Task: estimate the PBEsol+D3(BJ) result for ordered Cd0.5Hg0.5SnSe in Pccm, orthorhombic (m/n superlattice, m = 1, n = 1) (remark: doubtful).
Answer: refractive index at 589 nm 4.223